Calculated properties

RhSi in P21/c
functional: SCAN
DOS near EF (about ±0.2 eV): 0.080 states/eV per atom